Simulation summary

DFT-r2SCAN gives an As vacancy near the interface of pseudomorphic Al₀.₂₅Ga₀.₇₅As on GaAs(001) (5.0 Å deep in Al₀.₂₅Ga₀.₇₅As from interface 1, site coordinated by 1 Al and 3 Ga) (remark: one site in one model; one charge is only metastable; the same calculation in HSE06 missed its lab check) a thermodynamic charge transition level ε(+3/+2) referenced to the GaAs valence band maximum of -0.22 eV, a thermodynamic charge transition level ε(+3/+1) referenced to the GaAs valence band maximum of -0.35 eV and a thermodynamic charge transition level ε(+2/+1) referenced to the GaAs valence band maximum of -0.48 eV. HISS gives an As dangling bond (backed by two Ga) with Se in place of the As near the interface of Al2O3 on As-terminated GaAs(001) (0.7 Å into the GaAs from interface 1, the upper As-terminated (001) face of GaAs against Al2O3) (remark: one site in one model; the same calculation in HSE06 missed its lab check) a thermodynamic charge transition level ε(+2/0) referenced to the GaAs valence band maximum of 0.05 eV.